First-principles data

a Si vacancy near the interface of SiO2 on Si0.75Ge0.25(110) strained to Si, 0.8 Å into the Si0.75Ge0.25 from interface 1, at a site bonded to 1 O + 3 Si | DFT-r2SCAN (remark: one site in one model; one charge is only metastable; includes a wider rearrangement of the stack; the same calculation in HSE06 missed its lab check) | ε(-1/-2) − E_VBM, Si0.75Ge0.25: 0.90 eV
a Si vacancy near the interface of HfO2/SiO2 on Si0.75Ge0.25(001) strained to Si, 3.1 Å into the Si0.75Ge0.25 from interface 1, the upper (001) face of Si0.75Ge0.25 against SiO2 | TASK (remark: one site in one model; a metastable level in HSE06; the defect moves or rebonds away from this site; a nearby site is lower; a lower state of another sort isn't counted; the same calculation in HSE06 missed its lab check) | ε(-1/-2) − E_VBM, Si0.75Ge0.25: 0.17 eV